Computed values

PBEsol predicts that the band of the O-H stretch of hydrogen-bonded OH bonded to Si (one mode per cell) at the reacting site after the step O-H* + (O)2Hf(NEtMe)2* → (O)3Hf(NEtMe)* + HNEtMe (earlier: Hf(NEtMe)4 binds at O-H and loses NEtMe as HNEtMe, then the grafted group loses NEtMe as HNEtMe to another O-H) on amorphous SiO2 with 4.1 OH per nm² (1.5 nm² cell) (remark: not checked against measurements; one small patch, and a learned potential made the glass; the product may have lower forms) has an infrared intensity (per cell, field normal to the surface) of 6.7 km/mol.